Simulation summary

According to HSE06, hexagonal RbScO₂ [P6₃/mmc, #194] ([1-100] axis strained by +2%, remaining dimensions unchanged) has a calculated band gap of 5.05 eV. At the r2SCAN0 level, CdPbTeO6 [P312] shows a calculated smallest direct gap of 3.856 eV. According to PBEsol, GeSi2 [I41/amd] (remark: doubtful: two programs disagree under PBEsol) has a lattice thermal conductivity along the c axis at 300 K of 44.00 W/(m K). According to vdW-DF3-opt2, AsP5 [Cm] has a formation energy of 0.03 eV per atom.